r²SCAN ΔSCF on r²SCAN+rVV10 geometries run on bare Mo(110), C atom (bonded to 2 H and 2 C) of intact adsorbed Si(nPr)(OMe)3, coverage 0.65 per nm² (remark: its lab check passed, but had no case like this; at best metastable, as a reacted form is lower; the hole is probably overscreened in this small cell; a charge-transfer final state, so the main line may lie higher) finished: core-level C 1s binding energy (from the Fermi level, calibrated to one measured line) = 286.62 eV
PBEsol ΔSCF on r²SCAN+rVV10 geometries run on hydroxylated monoclinic (-111) HfO2 with surface densities of 2.3 × 10¹⁴ cm⁻² terminal OH, 2.3 × 10¹⁴ cm⁻² bridging OH and 2.3 × 10¹⁴ cm⁻² H2O, C atom (in C8H25N4Sn; bonded to 3 H and N; C-N 1.45 Å; one of 6 alike) of reacted Sn(NMe2)4 (turned into C8H25N4Sn (with H from the slab, on Hf and O)), surface concentration Γ = 0.76 nm⁻² (remark: its lab check passed, but had no case like this; other products may be lower) finished: core-level C 1s binding energy (from the vacuum level of the adsorbate-free surface, calibrated to one measured line) = 290.16 eV
HSE06 ΔSCF on r²SCAN+rVV10 geometries run on (10-10)-oriented AlN whose outermost Al atoms each carry one NH2 and whose outermost N atoms each carry one H, C atom (in C9H17N2Zr; bonded to H, 2 C and Zr; one of 5 alike) of the adsorbed product of the step N-H* + ZrCp(NMe2)3 → N-Zr(C5H5)(NMe2)2* + HNMe2, surface concentration Γ = 1.08 nm⁻² (remark: its lab check passed, but had no case like this; the product may have lower forms) finished: core-level C 1s binding energy (from the vacuum level of the adsorbate-free surface, calibrated to one measured line) = 288.58 eV
HSE06 ΔSCF on r²SCAN+rVV10 geometries run on clean diamond(100)-(2×1) surface with symmetric dimers, C atom (in C2H3O2; bonded to 3 H and C) of reacted acetic acid (split into C2H3O2 (on C) and H (on C)), surface concentration Γ = 0.99 nm⁻² (remark: other products may be lower) finished: core-level C 1s binding energy (from the vacuum level of the adsorbate-free surface, calibrated to one measured line) = 290.35 eV, core-level C 1s binding-energy shift (relative to the substrate's own line) = -0.65 eV
r²SCAN ΔSCF on r²SCAN+rVV10 geometries run on hydroxylated α-Al2O3(1-102) (4.1 terminal OH/nm², 4.1 bridging OH/nm²), C atom (bonded to O and 2 C; one of 2 alike) of intact adsorbed acetylacetone (enol), surface concentration Γ = 0.82 nm⁻² (remark: at best metastable, as a reacted form is lower; less sure, as electrons probably drifted into a level that the hole pulls down) finished: core-level C 1s binding energy (from the vacuum level of the adsorbate-free surface, calibrated to one measured line) = 292.52 eV
RPBE ΔSCF on r²SCAN+rVV10 geometries run on bare Ir(111), C atom (in C7H9Ru; bonded to H, 2 C and Ru; one of 4 alike) of the adsorbed product of the step Ru(EtCp)2 → Ru(EtCp)* + EtCp*, coverage 0.98 per nm² (remark: its lab check passed, but had no case like this; the product may have lower forms) finished: core-level C 1s binding energy (from the Fermi level, calibrated to one measured line) = 284.40 eV
HSE06 ΔSCF on r²SCAN+rVV10 geometries run on hydroxylated wurtzite ZnO(0001), with 5.6 bridging OH per nm², C atom (in C2H7O3Sn; bonded to 3 H and O; one of 2 alike) of the adsorbed product of the step O-Sn(OMe)3* + H2O → O-Sn(OH)(OMe)2* + MeOH (earlier: Sn(OMe)4 monomer binds at O-H and loses OMe as MeOH), coverage 0.92 per nm² (remark: its lab check passed, but had no case like this; the slab has an unscreened polarization field; the slab's own field lowers the top's lines by roughly 0.2 eV against the substrate's; the product may have lower forms) finished: core-level C 1s binding energy (from the vacuum level of the adsorbate-free surface, calibrated to one measured line) = 289.53 eV
HSE06 ΔSCF on r²SCAN+rVV10 geometries run on hydroxylated monoclinic ZrO2(-111) surface (4.5 bridging OH/nm²), C atom (in C11H19O2; bonded to O and 2 C; one of 2 alike) of reacted 2,2,6,6-tetramethyl-3,5-heptanedione (enol) (split into C11H19O2 (on Zr) and H (on O)), surface concentration Γ = 0.56 nm⁻² (remark: its lab check passed, but had no case like this; other products may be lower; less sure, as electrons probably drifted into a level that the hole pulls down) finished: core-level C 1s binding energy (from the vacuum level of the adsorbate-free surface, calibrated to one measured line) = 291.70 eV
r²SCAN ΔSCF on r²SCAN+rVV10 geometries run on (0001) surface of β-Si3N4 with NH2 and NH coverages of 6.0 and 6.0 nm⁻², C atom (in a molecule with no bond to the surface; bonded to H, 2 C and Hf; one of 5 alike) of intact adsorbed HfCp(NMe2)3, surface concentration Γ = 0.67 nm⁻² (remark: its lab check passed, but had no case like this) finished: core-level C 1s binding energy (from the vacuum level of the adsorbate-free surface, calibrated to one measured line) = 289.15 eV
r²SCAN ΔSCF on r²SCAN+rVV10 geometries run on α-cristobalite SiO2(101) with 4.9 single silanols per nm², C atom (in a molecule with no bond to the surface; bonded to O and 2 C; one of 4 alike) of intact adsorbed Ni(acac)2, coverage 0.61 per nm² (remark: its lab check passed, but had no case like this; less sure, as electrons probably drifted into a level that the hole pulls down) finished: core-level C 1s binding energy (from the vacuum level of the adsorbate-free surface, calibrated to one measured line) = 292.53 eV
RPBE ΔSCF on r²SCAN+rVV10 geometries run on clean (111) surface of copper, C atom (bonded to 3 H and Cl) of intact adsorbed CH3Cl, surface concentration Γ = 1.14 nm⁻² finished: core-level C 1s binding energy (from the Fermi level, calibrated to one measured line) = 285.72 eV
RPBE ΔSCF on r²SCAN+rVV10 geometries run on clean (111) surface of platinum, C atom (in C6H5CoO; bonded to O and Co, and to Pt of the surface) of the adsorbed product of the step CoCp(CO)2 → Co(C5H5)(CO)* + CO*, surface concentration Γ = 0.94 nm⁻² (remark: its lab check passed, but had no case like this; not fully relaxed in its magnetic state; the product may have lower forms) finished: core-level C 1s binding energy (from the Fermi level, calibrated to one measured line) = 285.62 eV
r²SCAN ΔSCF on r²SCAN+rVV10 geometries run on bare Ge(100) slab with p(2×2) dimer buckling, C atom (bonded to 3 H and C; one of 2 alike) of intact adsorbed acetone, surface concentration Γ = 0.78 nm⁻² finished: core-level C 1s binding energy (from the vacuum level of the adsorbate-free surface, calibrated to one measured line) = 289.10 eV
HSE06 ΔSCF on r²SCAN+rVV10 geometries run on clean bixbyite In2O3(111) surface, C atom (bonded to 3 H and C; C-C 1.51 Å) of intact adsorbed iPrOH, surface concentration Γ = 0.56 nm⁻² finished: core-level C 1s binding energy (from the vacuum level of the adsorbate-free surface, calibrated to one measured line) = 290.46 eV
HSE06 ΔSCF on r²SCAN+rVV10 geometries run on H–Si(100)(2×1) with one Si–H bond per dimer atom, C atom (in C5H12CuNO; bonded to 2 H, N and C) of the adsorbed product of the step Si-H* + Cu(dmap)2 → Si-Cu(dmap)* + Hdmap (dmap = 1-dimethylamino-2-propoxo), surface concentration Γ = 0.85 nm⁻² (remark: its lab check passed, but had no case like this; the product may have lower forms) finished: core-level C 1s binding energy (from the vacuum level of the adsorbate-free surface, calibrated to one measured line) = 290.32 eV